Simulation summary

compound & method & remark & reaction energy with each species adsorbed separately [eV] \\
\hline
reaction Mo((CH3)3CN)2(N(CH3)2)2* → Mo((CH3)3CN)2(N(CH3)2)* + N(CH3)2* on Mo(111) & RPBE//rev-vdW-DF2 & this method puts whole depositions too far uphill & -2.56 \\
the reaction SiHCH3* → CH3* + SiH* on Si-terminated ZrSi2(021) (axes c < a < b) & optB88-vdW//rev-vdW-DF2 & not checked against measurements & -0.37 \\